First-principles data

We ran PBEsol on a sheet of BiSbSe2Te (+1.5% biaxial strain in its plane) and found that its ionization potential is 5.70 eV.
When WMoO6 (Cmm2) (+3% uniaxial strain along [001], other dimensions held) is calculated with PET-OMAD-S (machine-learned potential), the energy relative to the unstrained cell is 5.519 meV/atom and the uniaxial stress, positive in tension is 3.771 GPa.
We ran PBEsol on ordered NiGe0.25Si0.75 (No. 4) (under 4 GPa pressure) and found that its calculated band gap is 0.00 eV.
We ran PBE on SrLi (Pm-3m) (remark: without LO-TO splitting) and found that its highest zone-center phonon frequency is 226 cm⁻¹.
When Cu12AlZnBi2 (P-6m2) (-1.6% uniaxial strain along [11-20]) is calculated with PBEsol, the volume is 13.6 Å³ per atom.
We ran PBEsol on KLiMn3O6 (C2) (at 8 GPa) and found that its lattice constant a is 5.255 Å, its lattice constant b is 8.307 Å, its lattice constant c is 5.569 Å, its density is 4.352 g/cm³, its mean distance to the nearest neighbour is 1.936 Å and its shortest distance from O to its first shell of neighbours is 1.850 Å.
When NaCd13 (No. 226) is calculated with PET-OMat-S (machine-learned potential), the lowest optical phonon at the zone centre (negative if imaginary) is -54.95 cm⁻¹.
We ran rVV10 on TaSi4C3Ge2 (No. 156) (under 0.5 GPa pressure) and found that its lattice constant a is 3.057 Å, its lattice constant c is 18.07 Å, its density is 5.387 g/cm³, its mean distance to the nearest neighbour is 2.099 Å, its shortest distance from Ta to its first shell of neighbours is 2.124 Å and its longest distance from Ta to its first shell of neighbours is 2.124 Å.